First-principles data

aqueous cleavage of the Sb-O bond of Sb(OH)2-OSb(OH)2 (a cluster model of the native oxide of a III-V compound of Sb) by HF with H3O⁺, with 3 extra water molecules treated explicitly, 1 mol L⁻¹ preassembled etchant, via an associative pathway | ωB97M-V/C-PCM//B3LYP-D4 (remark: this method missed its lab check; the change with temperature is unreliable; rough, as its top isn't a saddle) | common logarithm of the transition-state theory (TST) rate per bond per second with 1 molar pre-associated etchant at 80 °C 4.3
bixbyite In2O3 in Ia-3, Co on In's site, charge +1, spin 1/2, on the In site with 6 O at a mean 2.18 Å, about S6 symmetry, nucleus: O with 4 In at 2.11 to 2.24 Å, 4.02 Å from the atom with the most spin, mean of 6 alike | HSE06 | ¹⁷O isotropic hyperfine coupling constant -0.85 MHz | b(¹⁷O) in A∥ = a + 2b -0.41 MHz | ¹⁷O quadrupole coupling constant 1.73 MHz | quadrupole asymmetry parameter 0.60 | atomic spin population (Voronoi partitioning) 0.000 electrons
cubic BAs in F-43m, Hf on B's site, charge +1, Hf relaxed off the site, no free-carrier scattering | PBEsol (partly with r2SCAN force constants) + T-matrix and Boltzmann transport (remark: the same calculation in r2SCAN missed its lab check on dopants that give free carriers; from a small supercell, whose images affect the defect strongly) | concentration of defects at which the phonon thermal conductivity at 300 K falls by 10% 3.2e+17 cm⁻³ | concentration of defects at which the phonon thermal conductivity at 300 K falls by 50% 3.2e+18 cm⁻³
[Al(HO2)2(H2O)4]⁺ cation in water, octahedral, singlet, ligand bound by 2 O, protonated at O ×2; ligand, in any protonation state: peroxide | ωB97M-V/SMD//B3LYP-D4 with no outer waters | WBI(Al–O_ligand) 0.50 | Al–O(water) Wiberg bond order 0.34
Cl-terminated Si(001)-2×1 (except at the reaction site), reaction Br* + H* → HBr(g) (recombinative desorption) at the two atoms of one dimer (Si-Br and Si-H), periodic cell with a 2.36 nm² cross section | rev-vdW-DF2//r2SCAN+rVV10 (remark: r2SCAN+rVV10 missed its lab check on barriers; the saddle may be that of another motion) | reaction barrier 2.32 eV | reverse activation barrier Ea,r with respect to the adsorbed products 0.15 eV | largest energy rise from any state to any later state along the reaction coordinate, including product desorption 2.87 eV
elementary step CH3C(C)O* + * → CH2C(C)O* + H* on Ru(10-15) | harmonic transition-state theory on optB88-vdW//rev-vdW-DF2 (remark: the same calculation in rev-vdW-DF2 missed its lab check on barriers) | 200 °C forward rate constant, log10(k/s⁻¹) 9.4 | 300 °C forward rate constant, log10(k/s⁻¹) 9.9 | 400 °C forward rate constant, log10(k/s⁻¹) 10.3 | log10 of the reverse rate constant in s⁻¹ at 300 °C, per site at unit coverages 6.7
amorphous InGaZnO4 with a low mass density of 4.75 g cm⁻³, O atom (bonded to 2 In and 2 Ga; 3.16 Å from the defect) at interstitial H (charge -1; as H on metal; nearest metals Ga at 1.6 Å, In at 2.6 Å, Zn at 2.7 Å, In at 3.4 Å and Ga at 3.6 Å) | LAK on r2SCAN geometries (remark: such values missed their lab check; a learned potential made the glass; usually not the lowest form at this charge; the sign means little, as η is near 1) | ¹⁷O quadrupole coupling constant (C_Q) 3.50 MHz
amorphous In-Ga-Zn oxide (In:Ga:Zn = 1:3:2), H atom (neighbours Ga at 1.55 Å (which has 3 O), Ga at 2.00 Å (4 O); nearest O at 2.24 and 2.72 Å) at an O vacancy holding one H (charge 0; as H on metal; the missing O was bonded to 3 Ga; nearest metals Ga at 1.9 Å, Ga at 1.9 Å, Ga at 2.5 Å, Ga at 3.3 Å and Ga at 3.3 Å) | HSE06 on r2SCAN geometries (remark: not checked against measurements; a learned potential made the glass; this form is never the stable one in HSE06) | isotropic hyperfine coupling a_iso(¹H) 4.5 MHz | smallest-magnitude principal value of the ¹H hyperfine tensor 2.9 MHz | ¹H HFCC (intermediate-magnitude principal component) 3.7 MHz | strongest principal hyperfine coupling to the hydrogen-1 nucleus 6.8 MHz